DFT results

hydroxylated α-cristobalite SiO2(101) (single silanols, 4.9 OH/nm²), C atom (in C4H11O3Si; bonded to 2 H, O and C; one of 2 alike) of the adsorbed product of the step O-Si(OEt)3* + H2O → O-Si(OH)(OEt)2* + EtOH (earlier: Si(OEt)4 binds at O-H and loses OEt as EtOH), adsorption density 0.61 nm⁻²; r2SCAN+rVV10 (remark: the product may have lower forms); C-H bond distance: 1.09 Å; C-O bond distance: 1.44 Å; internuclear distance of the carbon-carbon bond: 1.51 Å; height z (z = 0 at the top heavy atom of the adsorbate-free surface): 1.9 Å
Ru(0001), with a quarter layer of O in hcp hollows (2×2), C atom (in C6H5S; bonded to H and 2 C, and to Ru of the surface; C-C 1.44 to 1.45 Å, C-surface Ru 2.20 Å; one of 3 alike) of reacted PhSH (split into C6H5S (on O and Ru) and H (on Ru)), coverage 0.99 per nm²; r2SCAN+rVV10 (remark: other products may be lower); C-H bond distance: 1.08 Å; height z (z = 0 at the top heavy atom of the adsorbate-free surface): 1.1 Å